NbP (space group P-6m2) was studied in phonons alone in PBEsol, at 300 K, where its mean free path of electrons at 300 K equals 18.5 nm.

Within phonons alone in PBEsol, at 300 K, CsCu$_4$S$_2$Se (space group #123) is found to have a mean free path of electrons at 300 K of 4.9 nm.

CuPt$_2$Zn (space group #123) was studied in phonons alone in PBEsol, at 300 K, where its mean free path of electrons at 300 K equals 21.2 nm.

Within phonons alone in PBEsol, at 300 K, AlLiPt$_2$ (space group #139) is found to have a mean free path of electrons at 300 K of 51.0 nm.

NbPS (space group Immm) was studied in phonons alone in PBEsol, at 300 K, where its mean free path of electrons at 300 K equals 2.0 nm.

B2 BePd (space group #221) was studied in phonons alone in r²SCAN, at 300 K, where its mean free path of electrons at 300 K equals 11.8 nm.

Within phonons alone in PBEsol, at 300 K, GeHf$_2$Te$_2$ (space group #166) is found to have a mean free path of electrons at 300 K of 13.4 nm.

Cd$_2$LaPd (space group #63) was studied in phonons alone in PBEsol, at 300 K, where its mean free path of electrons at 300 K equals 7.9 nm.

B$_2$CCo$_2$Th (space group #139) was studied in phonons alone in PBEsol, at 300 K, where its mean free path of electrons at 300 K equals 11.3 nm.

Within phonons alone in PBEsol, at 300 K, RbSb$_2$Zn$_2$ (space group #139) is found to have a mean free path of electrons at 300 K of 7.4 nm.

LaPd$_2$Si$_2$ (space group #139) was studied in phonons alone in PBEsol, at 300 K, where its mean free path of electrons at 300 K equals 7.1 nm.

Within phonons alone in PBEsol, at 300 K, CsMg4SnSb2 (space group P4/mmm) is found to have a mean free path of electrons at 300 K of 4.8 nm.

AsHgPt$_5$ (space group #123) was studied in phonons alone in PBEsol, at 300 K, where its mean free path of electrons at 300 K equals 11.5 nm.

AlSi$_3$Ti$_2$ (space group #38) was studied in phonons alone in PBEsol, at 300 K, where its mean free path of electrons at 300 K equals 11.7 nm.

BeLi$_2$Si (space group #166) was studied in phonons alone in PBEsol, at 300 K, where its mean free path of electrons at 300 K equals 16.2 nm.

Within phonons alone in PBEsol, at 300 K, Os2Au3Al3 (space group P4/mmm) is found to have a mean free path of electrons at 300 K of 9.8 nm.

Within phonons alone in PBEsol, at 300 K, CdH$_2$La$_2$ (space group #139) is found to have a mean free path of electrons at 300 K of 4.0 nm.

Within phonons alone in PBEsol, at 300 K, BePt$_2$Zn (space group #123) is found to have a mean free path of electrons at 300 K of 29.8 nm.

Within phonons alone in PBEsol, at 300 K, ClCu$_2$Sr$_2$ (space group #187) is found to have a mean free path of electrons at 300 K of 11.4 nm.

Within phonons alone in r²SCAN, at 300 K, Pd$_2$SnY (space group #225) is found to have a mean free path of electrons at 300 K of 2.3 nm.

BaPtSb (space group #187) was studied in phonons alone in PBEsol, at 300 K, where its mean free path of electrons at 300 K equals 3.4 nm.

AsCaSn (space group #129) was studied in phonons alone in PBEsol, at 300 K, where its mean free path of electrons at 300 K equals 9.7 nm.

Hg$_4$Pt (space group #229) was studied in phonons alone in PBEsol, at 300 K, where its mean free path of electrons at 300 K equals 16.1 nm.

LaAcI2 (space group P-3m1) was studied in phonons alone in PBEsol, at 300 K, where its mean free path of electrons at 300 K equals 13.4 nm.

YbGa (space group Pm-3m) was studied in phonons alone in PBEsol, at 300 K, where its mean free path of electrons at 300 K equals 6.2 nm.

PdPtCd2 (space group P4/mmm) was studied in phonons alone in PBEsol, at 300 K, where its mean free path of electrons at 300 K equals 36.5 nm.

Ta3ReTc2 (space group P-3m1) was studied in phonons alone in r²SCAN, at 300 K, where its mean free path of electrons at 300 K equals 50.9 nm.

AuHSiY (space group #164) was studied in phonons alone in PBEsol, at 300 K, where its mean free path of electrons at 300 K equals 7.2 nm.

Rh$_2$Tc (space group #194) was studied in phonons alone in PBEsol, at 300 K, where its mean free path of electrons at 300 K equals 5.4 nm.

Within phonons alone in PBEsol, at 300 K, hafnium monohydride (HfH) (space group #166) is found to have a mean free path of electrons at 300 K of 4.0 nm.

Hf3Pb (space group I4/mmm) was studied in phonons alone in r²SCAN, at 300 K, where its mean free path of electrons at 300 K equals 4.4 nm.

AuCdSn (space group F-43m) was studied in phonons alone in PBEsol, at 300 K, where its mean free path of electrons at 300 K equals 16.7 nm.